At the PBEsol level, In2PSb (Pmn21) shows a mean atomic volume of 29.6 Å^3/atom.
At the MACE-MPA-0 (machine-learned potential) level, Sr2NiZnN (P4/mmm) shows a modulus of rigidity (Hill average) of 25.01 GPa, a VRH Young's modulus of 63.81 GPa, a stiffness matrix element C11 of 73.95 GPa, a stiffness matrix element C12 of 18.13 GPa, a stiffness matrix element C13 of 27.08 GPa and a stiffness matrix element C33 of 166.5 GPa.
According to PBEsol, Ba3Zr2PbO9 (P-3m1) (-0.75% biaxial strain in the (0001) plane) (remark: without LO-TO splitting) has a top zone-centre optical mode of 783 cm⁻¹.
At the HISS level, BaScSiF (P4/nmm) (+1.5% biaxial strain in the (100) plane) shows a ΔE vs. the undeformed cell of 3.195 meV per atom and an avg. in-plane stress (+ = tension) of 1.330 GPa.